decomposition of surface-bound CF3CO to surface-bound CF2CO and fluorine adatom on Rh(100) by optB88-vdW//rev-vdW-DF2 (remark: not checked against measurements) -> reaction energy with each species adsorbed separately -0.05 eV
H loss from cyclo[CH2CH2CH2CH2CH]* to the surface, giving cyclo[CH2CH2CH2CHCH]* + H*, on Ir(100) by r2SCAN+rVV10//rev-vdW-DF2 (remark: not checked against measurements) -> reaction energy with each species adsorbed separately -0.79 eV